Simulation summary

PBEsol run on orthorhombic SnOsO (Pmn2₁), (001) in-plane biaxial strain of -1.2% finished: longest O bond length in the first coordination shell = 2.210 Å
PBEsol run on monoclinic NiFeO₂ (C2/m), uniaxial strain ε = +0.5% along [010] finished: longest O bond length in the first coordination shell = 2.115 Å, ⟨ε_⊥⟩ = -0.163 %
PBEsol run on orthorhombic Ti₃HfO₈ (Immm) finished: longest O bond length in the first coordination shell = 2.056 Å
PBEsol run on orthorhombic TaTiO₄ (Cmmm), at p = 7.5 GPa finished: longest O bond length in the first coordination shell = 2.012 Å, relative volume change = -3.076 %
rev-vdW-DF2 run on monoclinic As₄SeO (Pc), at p = 1 GPa finished: longest O bond length in the first coordination shell = 1.728 Å, relative volume change = -2.601 %
PBE run on orthorhombic SiGeO₄ (Cmmm) finished: longest O bond length in the first coordination shell = 1.955 Å
PBEsol run on sinoite (disilicon dinitride oxide), at p = 8 GPa finished: longest O bond length in the first coordination shell = 1.625 Å, relative volume change = -7.283 %
LDA run on orthorhombic CoKO₂ (Cmme), (001) in-plane biaxial strain of +2% finished: longest O bond length in the first coordination shell = 1.996 Å, out-of-plane strain normal to (001) = -1.584 %